Calculated properties

Calculations on monoclinic K3CePu2Se6 in C2/m with r2SCAN+rVV10 shifted to the HSE06 gap yield a calculated absorption edge offset above Eg of 0.28 eV, an E_onset (direct absorption, α = 10/μm) of 3.61 eV, an α at 589 nm (direct transitions only) of 0.00 per μm and an ideal solar cell efficiency for a 0.5 μm thick absorber with direct absorption only of 8.2 %.

With r2SCAN+rVV10, we obtain for tetragonal Cu2MgAlTe4 in I-42m a heat of formation of -0.43 eV per atom.

Calculations on Fr3UBr6 in P21/c with r2SCAN+U yield a magnetic moment per atom of 0.30 μB per atom.

With r2SCAN with spin–orbit coupling, we obtain for tetragonal ZrMn2Ni9 in P4/mmm a magnetic polarization J (spin only) of 0.93 T.

Calculations on SrLaAgSe3 in Pnma with r2SCAN+rVV10 yield an electron effective mass for density of states calculations of 1.5 mₑ, a Nc at 300 K of 4.8e+19 per cm³, a gap to the next-higher conduction band of 0.00 eV, a hole effective mass mh* of 1.0 mₑ, a m*_DOS,h of 1.4 mₑ and an effective valence band density of states (300 K) of 4.3e+19 per cm³.

With r²SCAN, we obtain for La2RhIrAl4 in Amm2 an elastic tensor component C11 of 128 GPa, an elastic tensor component C12 of 81.8 GPa, an elastic tensor component C13 of 58.4 GPa, an elastic tensor component C22 of 175 GPa, an elastic tensor component C23 of 61.5 GPa and an elastic tensor component C33 of 86.9 GPa.

With r²SCAN, we obtain for orthorhombic Hf2Au2Al in Cmmm an average Bader charge of Hf of 1.24 e, an average Bader charge of Au of -1.45 e and an average Bader charge of Al of 0.41 e.

Calculations on Mg2RhIrO8 in Cmmm with r²SCAN yield an imaginary dielectric function ε2 (interband only) at 0.5 eV of 7.8, an imaginary dielectric function ε2 (interband only) at 0.75 eV of 11, an imaginary dielectric function ε2 (interband only) at 1 eV of 9.7, an imaginary dielectric function ε2 (interband only) at 1.25 eV of 8.6, an imaginary dielectric function ε2 (interband only) at 1.5 eV of 10 and an imaginary dielectric function ε2 (interband only) at 2 eV of 16.